DFT results

Within transition-state theory on optB88-vdW//r²SCAN+rVV10, trimethylindium adsorbed on clean molybdenum (110) surface (supercell area of 1.12 nm²) (remark: not checked against measurements) is found to have an Arrhenius Ea for molecular desorption at 250 °C of 0.54 eV, a lg(k_des/s⁻¹), molecular desorption, T = 150 °C of 11.0, a lg(k_des/s⁻¹), molecular desorption, T = 250 °C of 12.3 and a lg(k_des/s⁻¹), molecular desorption, T = 350 °C of 13.1. Within transition-state theory on optB88-vdW//r²SCAN+rVV10, bis(ethylcyclopentadienyl)ruthenium adsorbed on a full inhibitor layer of hexamethyldisilazane (bound by SiMe3(NHSiMe3) → Si2C6H18N* + ½ H2; 1.9 per nm²) on clean ruthenium (0001) surface (supercell area of 1.57 nm²) (remark: not checked against measurements; with estimated vibrations) is found to have an Arrhenius Ea for molecular desorption at 250 °C of 0.80 eV, a lg(k_des/s⁻¹), molecular desorption, T = 150 °C of 8.7, a lg(k_des/s⁻¹), molecular desorption, T = 250 °C of 10.5 and a lg(k_des/s⁻¹), molecular desorption, T = 350 °C of 11.7. Bis(ethylcyclopentadienyl)ruthenium adsorbed on a full inhibitor layer of butyltrihydroxysilane (bound by Si(nBu)(OH)3 → SiC4H11O3* + ½ H2; 5.6 per nm²), less one molecule per cell, on bare TiN(100) (1.78 nm² cell) was studied in transition-state theory on r²SCAN+rVV10 (remark: not checked against measurements; with estimated vibrations), where its Arrhenius Ea for molecular desorption at 250 °C equals 0.54 eV, its log10 of the desorption prefactor of the molecularly adsorbed species in s⁻¹ at 250 °C equals 18.2, its lg(k_des/s⁻¹), molecular desorption, T = 150 °C equals 11.8 and its lg(k_des/s⁻¹), molecular desorption, T = 250 °C equals 13.0. Tetrakis(dimethylamido)molybdenum adsorbed on wurtzite CoO(0001) with 5.7 bridging OH per nm² (a model of native cobalt oxide) (supercell area of 1.40 nm²) was studied in transition-state theory on optB88-vdW//r²SCAN+rVV10 (remark: not checked against measurements; an electron probably moves on adsorption; includes a rearrangement of the surface; this method nearly closes the oxide's gap), where its Arrhenius Ea for molecular desorption at 250 °C equals 2.26 eV, its lg(k_des/s⁻¹), molecular desorption, T = 150 °C equals -6.0, its lg(k_des/s⁻¹), molecular desorption, T = 250 °C equals -0.8, its lg(k_des/s⁻¹), molecular desorption, T = 350 °C equals 2.7 and its lg(k_des/s⁻¹), molecular desorption, T = 450 °C equals 5.1. Tricarbonyl(trimethylenemethane)ruthenium adsorbed on a full inhibitor layer of 1,2,4-triazole (bound by triazole + OH* → C2H2N3* + H2O; 3.4 per nm²), less one molecule per cell, on amorphous SiO₂ with 4.1 OH/nm² (supercell area of 1.45 nm²) was studied in transition-state theory on HSE06-D3(BJ)//r²SCAN+rVV10 (remark: not checked against measurements; one patch of a glass that a learned potential made; the slab has a lower form; with estimated vibrations), where its Arrhenius Ea for molecular desorption at 250 °C equals 0.58 eV, its lg(k_des/s⁻¹), molecular desorption, T = 150 °C equals 10.6, its lg(k_des/s⁻¹), molecular desorption, T = 250 °C equals 11.9 and its lg(k_des/s⁻¹), molecular desorption, T = 350 °C equals 12.8. Within transition-state theory on HSE06-D3(BJ)//r²SCAN+rVV10, HfCl4 adsorbed on a full inhibitor layer of hexanethiol (bound by HexSH + OH* → C6H13S* + H2O; 4.2 per nm²) on amorphous HfO₂ with 6.7 OH/nm² (supercell area of 1.19 nm²) (remark: not checked against measurements; one patch of a glass that a learned potential made; the adsorbed precursor has a lower state, perhaps behind a barrier; with estimated vibrations) is found to have an Arrhenius Ea for molecular desorption at 250 °C of 1.14 eV, a lg(k_des/s⁻¹), molecular desorption, T = 150 °C of 4.6, a lg(k_des/s⁻¹), molecular desorption, T = 250 °C of 7.2 and a lg(k_des/s⁻¹), molecular desorption, T = 350 °C of 9.0. HfCl4 adsorbed on a full inhibitor layer of 1,2,4-triazole (bound by triazole + NH2* → C2H2N3* + NH3; 3.4 per nm²), less one molecule per cell, on amorphous Si₃N₄ with 4.3 NH₂ and 4.3 NH per 100 Å² of surface (supercell area of 1.16 nm²) was studied in transition-state theory on optB88-vdW//r²SCAN+rVV10 (remark: not checked against measurements; one patch of a glass that a learned potential made; the slab has a lower form; with estimated vibrations), where its Arrhenius Ea for molecular desorption at 250 °C equals 2.01 eV, its lg(k_des/s⁻¹), molecular desorption, T = 150 °C equals -7.1, its lg(k_des/s⁻¹), molecular desorption, T = 250 °C equals -2.5 and its lg(k_des/s⁻¹), molecular desorption, T = 350 °C equals 0.6. Within transition-state theory on optB88-vdW//r²SCAN+rVV10, tetrakis(dimethylamido)hafnium adsorbed on a full inhibitor layer of (dimethylamino)trimethylsilane (bound by SiMe3(NMe2) → SiC3H9* + C2H6N*; 1.3 per nm²), less one molecule per cell, on clean C54-TiSi₂(001) surface (supercell area of 1.57 nm²) (remark: not checked against measurements; the inhibitors move aside, over an unknown barrier; the slab has a lower form; with estimated vibrations) is found to have an Arrhenius Ea for molecular desorption at 250 °C of 2.75 eV, a lg(k_des/s⁻¹), molecular desorption, T = 150 °C of -8.7, a lg(k_des/s⁻¹), molecular desorption, T = 250 °C of -2.5 and a lg(k_des/s⁻¹), molecular desorption, T = 350 °C of 1.8. HfCl4 adsorbed on a full inhibitor layer of 2,2,6,6-tetramethyl-3,5-heptanedione (enol) (bound by Hthd → C11H19O2* + ½ H2; 1.3 per nm²), less one molecule per cell, on clean tungsten (110) surface (supercell area of 1.48 nm²) was studied in transition-state theory on r²SCAN+rVV10 (remark: not checked against measurements; with estimated vibrations), where its Arrhenius Ea for molecular desorption at 250 °C equals 3.22 eV, its log10 of the desorption prefactor of the molecularly adsorbed species in s⁻¹ at 250 °C equals 18.3, its lg(k_des/s⁻¹), molecular desorption, T = 150 °C equals -20.0, its lg(k_des/s⁻¹), molecular desorption, T = 250 °C equals -12.7 and its lg(k_des/s⁻¹), molecular desorption, T = 350 °C equals -7.7. Within transition-state theory on ωB97M-V//r²SCAN+rVV10, benzenethiol adsorbed on amorphous Al₂O₃ with 7.2 OH/nm² (supercell area of 1.11 nm²) (remark: not checked against measurements; one patch of a glass that a learned potential made; the slab has a lower form) is found to have an Arrhenius Ea for molecular desorption at 250 °C of 1.01 eV, a lg(k_des/s⁻¹), molecular desorption, T = 150 °C of 5.4, a lg(k_des/s⁻¹), molecular desorption, T = 250 °C of 7.8, a lg(k_des/s⁻¹), molecular desorption, T = 350 °C of 9.3 and a lg(k_des/s⁻¹), molecular desorption, T = 450 °C of 10.4. Within transition-state theory on r²SCAN+rVV10, butanal adsorbed on OH-terminated a-MoO₃ (4.1 OH/nm²) as a model for molybdenum native oxide (supercell area of 1.46 nm²) (remark: not checked against measurements; one patch of a glass that a learned potential made) is found to have an Arrhenius Ea for molecular desorption at 250 °C of 0.94 eV, a log10 of the desorption prefactor of the molecularly adsorbed species in s⁻¹ at 250 °C of 17.5, a lg(k_des/s⁻¹), molecular desorption, T = 150 °C of 6.3, a lg(k_des/s⁻¹), molecular desorption, T = 250 °C of 8.5, a lg(k_des/s⁻¹), molecular desorption, T = 350 °C of 9.9 and a lg(k_des/s⁻¹), molecular desorption, T = 450 °C of 10.9. Within transition-state theory on HSE06-D3(BJ)//r²SCAN+rVV10, MoO2Cl2 adsorbed on a full inhibitor layer of acetic acid (bound by AcOH + OH* → C2H3O2* + H2O; 3.4 per nm²), less one molecule per cell, on amorphous WO₃ with an OH density of 4.1 nm⁻², as a model of native W oxide (supercell area of 1.46 nm²) (remark: not checked against measurements; one patch of a glass that a learned potential made; with estimated vibrations) is found to have an Arrhenius Ea for molecular desorption at 400 °C of 0.97 eV, a lg(k_des/s⁻¹), molecular desorption, T = 250 °C of 8.1, a lg(k_des/s⁻¹), molecular desorption, T = 400 °C of 10.2 and a lg(k_des/s⁻¹), molecular desorption, T = 550 °C of 11.5. Within transition-state theory on optB88-vdW//r²SCAN+rVV10, MoOCl4 adsorbed on amorphous Ta2O5 with 4.7 OH per nm² (1.27 nm² cell) (remark: not checked against measurements; includes a surface proton's move; one patch of a glass that a learned potential made; the slab has a lower form) is found to have an Arrhenius Ea for molecular desorption at 250 °C of 1.53 eV, a lg(k_des/s⁻¹), molecular desorption, T = 150 °C of -0.9, a lg(k_des/s⁻¹), molecular desorption, T = 250 °C of 2.6, a lg(k_des/s⁻¹), molecular desorption, T = 350 °C of 5.0 and a lg(k_des/s⁻¹), molecular desorption, T = 450 °C of 6.7. Within transition-state theory on r²SCAN+rVV10, bis(ethylcyclopentadienyl)ruthenium adsorbed on clean copper (111) surface (supercell area of 0.88 nm²) is found to have an Arrhenius Ea for molecular desorption at 250 °C of 1.06 eV, a log10 of the desorption prefactor of the molecularly adsorbed species in s⁻¹ at 250 °C of 16.8, a lg(k_des/s⁻¹), molecular desorption, T = 150 °C of 4.1, a lg(k_des/s⁻¹), molecular desorption, T = 250 °C of 6.6, a lg(k_des/s⁻¹), molecular desorption, T = 350 °C of 8.2 and a lg(k_des/s⁻¹), molecular desorption, T = 450 °C of 9.3. Aniline adsorbed on clean rhodium (111) surface (supercell area of 0.99 nm²) was studied in transition-state theory on optB88-vdW//r²SCAN+rVV10 (remark: not checked against measurements; its electronic state is in doubt; r2SCAN+rVV10's magnetism here may be an artefact), where its Arrhenius Ea for molecular desorption at 250 °C equals 2.60 eV, its lg(k_des/s⁻¹), molecular desorption, T = 150 °C equals -11.1, its lg(k_des/s⁻¹), molecular desorption, T = 250 °C equals -5.2, its lg(k_des/s⁻¹), molecular desorption, T = 350 °C equals -1.2 and its lg(k_des/s⁻¹), molecular desorption, T = 450 °C equals 1.7. Within transition-state theory on r²SCAN+rVV10, Hf(NO3)4 adsorbed on hydroxylated (-111) surface of monoclinic ZrO₂, with 4.5 bridging OH groups per nm² (supercell area of 1.33 nm²) (remark: not checked against measurements; includes a rearrangement of the surface; the adsorbed molecule has a nearly broken bond) is found to have an Arrhenius Ea for molecular desorption at 250 °C of 3.63 eV, a log10 of the desorption prefactor of the molecularly adsorbed species in s⁻¹ at 250 °C of 19.9, a lg(k_des/s⁻¹), molecular desorption, T = 150 °C of -23.4, a lg(k_des/s⁻¹), molecular desorption, T = 250 °C of -15.1, a lg(k_des/s⁻¹), molecular desorption, T = 350 °C of -9.5 and a lg(k_des/s⁻¹), molecular desorption, T = 450 °C of -5.5.